At the r2SCAN level, A15 Ti3Ir shows a lightness (L*) of 84, a CIELAB red-green coordinate a* of -1, a CIELAB b* of 9 and a CIELAB chroma C* of 9.

At the r2SCAN level, La3Pt2AuIn3 (P-62m) (remark: metallic, and in good metals electrons carry most of the heat) shows a B/G ratio of 2.54, a speed of sound (longitudinal) of 3.64 km s⁻¹, a S-wave velocity VS of 1.85 km s⁻¹, a Debye velocity of 2.07 km s⁻¹, a Debye temperature θD of 213 K and a theoretical minimum κL of 0.48 W m-1 K-1.

According to r2SCAN, SrRh4Ge6 (I-42m) has a plasma frequency of 2.81 eV, a square root of the mean-square Fermi velocity of 5.44 ×10⁵ m/s, a ρ·λ of 36.9 ×10⁻¹⁶ Ω m², a smallest intraband plasma frequency of 1.25 eV, a maximum Drude plasma frequency of 3.33 eV and a resistivity × MFP along the best axis of 26.9 ×10⁻¹⁶ Ω m².

According to r2SCAN, V2Pd13 (P-1) has an average QTAIM atomic volume of V of 10.0 Å^3 and an average QTAIM atomic volume of Pd of 15.4 Å^3.

According to r2SCAN, the 99Ru Mössbauer parameters of HfZr2Ru5B2 (P4/mbm) has a mean IS (vs. metallic Ru) of -0.17 mm/s.

At the r2SCAN level, Sc5Pt6Sn (Immm) shows a bare intraband plasma frequency ħω_p of 4.51 eV, a minimum Drude plasma frequency over polarization directions of 3.71 eV, a lowest-energy plasmon of 12.52 eV, a plasmonic figure of merit −ε′/ε″ at 633 nm of 0.67, a solar absorptance αs (opaque) of 37 % and a luminous transmittance of a 10 nm thick film of 45 %.

According to r2SCAN, ordered Sc2Mg0.5Zn0.5Ir (R-3m) has a plasma frequency of 3.38 eV, a square root of the mean-square Fermi velocity of 3.63 ×10⁵ m/s, a ρ·λ of 16.2 ×10⁻¹⁶ Ω m², a smallest intraband plasma frequency of 3.35 eV, a maximum Drude plasma frequency of 3.39 eV and a resistivity × MFP along the best axis of 15.6 ×10⁻¹⁶ Ω m².

According to r2SCAN, ordered VW0.75Mo0.25 (Pmmm) has a real part of the dielectric function at 633 nm of 0.94 and an absorptive part ε2 of the complex permittivity for 633 nm light of 26.

According to r²SCAN+rVV10, C7H7N5S (C2/c) has a number of 3p electrons per sulfur atom in filled states of 4.4 and a S 3p-band center vs. VBM (occupied states) of -1.40 eV.

According to r2SCAN, Hf6MnSb2 (P-62m) has a Mn-site μ_spin magnitude (incl. SOC) of 2.66 μB.

At the r²SCAN+rVV10 level, Cu2(OH)3Cl (P21/m) shows an elastic constant C44 of 20.5 GPa, an elastic constant C55 of 16.0 GPa, an elastic constant C66 of 31.5 GPa, an elastic constant C15 of -0.7 GPa, an elastic constant C25 of -0.2 GPa and an elastic constant C35 of -3.6 GPa.

At the r2SCAN level, Pd6Au5Sb (Immm) shows a ⟨ε2^inter⟩ (800–2500 nm) of 39.

At the r2SCAN level, La2ScPt2 (P4/mbm) shows a number of 5d electrons per platinum atom in filled states of 9.0 and an occupied Pt 5d band centre relative to EF of -3.59 eV.

According to r²SCAN+U+rVV10 shifted to the HSE06 gap, CrVO2Cl2 (Pmm2) has a refractive index na at 589 nm of 2.13, a nb(589 nm) of 2.05 and a refractive index along the c axis at 589 nm of 2.03.

According to r2SCAN, SrTiF6 (R-3m) has an E_above_hull of 0.0 meV atom⁻¹, a crystal binding energy relative to isolated atoms of 5.40 eV/atom and a ρ_calc of 4.01 g/cc.

According to r2SCAN, Sc2Zn3Ge3 (Pmmm) has a bulk modulus of 88 GPa.

At the r2SCAN level, CuZn4 (Cm) shows a ΔHf of 0.0 eV/atom.

At the r²SCAN+rVV10 level, TlC6OF5 (P-1) shows an elastic constant C44 of 9.3 GPa, an elastic constant C55 of 9.4 GPa, an elastic constant C66 of 8.5 GPa, an elastic constant C14 of 2.0 GPa, an elastic constant C15 of 0.6 GPa and an elastic constant C16 of 1.6 GPa.

According to r2SCAN, CaIn2O4 (Pnma) has a VB1–VB2 splitting of 0.00 eV.

At the r²SCAN+U level, Fr2RbCeCl6 (Fm-3m) shows a number of 4p electrons per rubidium atom in filled states of 6.0, a Rb 4p-band center vs. VBM (occupied states) of -10.36 eV, a number of 5d electrons per cerium atom in filled states of 1.6, a number of 4f electrons per cerium atom in filled states of 1.2, a Ce 4f-band center vs. VBM (occupied states) of -0.27 eV and a number of 3p electrons per chlorine atom in filled states of 5.6.

At the r2SCAN level, Ba2Al7Sn (P-4m2) shows a real part of the dielectric function at 633 nm of 0.79 and an absorptive part ε2 of the complex permittivity for 633 nm light of 31.

According to r²SCAN+U, Fe3Sb(PO4)4 (Pm) has a highest spin moment in any atom-centred sphere of 3.98 μB.

According to r2SCAN, AlSnTaO6 (P-31c) has an electric field gradient Vzz at Al of 0.086 ×10²¹ V/m², a ηQ(Al) of 0.00, a magnitude of CQ(Al) of 0.303 MHz, a highest pure quadrupole resonance frequency of aluminum of 0.091 MHz, an electric field gradient Vzz at Sn of -0.74 ×10²¹ V/m² and a ηQ(Sn) of 0.00.

At the r²SCAN+rVV10 shifted to the HSE06 gap level, C14H16AlNS2 (P-1) shows an optical absorption edge at 1 μm⁻¹ (direct transitions only) of 3.45 eV, a computed absorption edge offset above Eg of 0.00 eV, an optical absorption edge at 10 μm⁻¹ (direct transitions only) of 3.50 eV, a direct contribution to the absorption coefficient at 589 nm of 0.00 per μm and an ideal solar conversion efficiency of a 0.5 micron thick PV cell without phonon-assisted absorption of 1.5 %.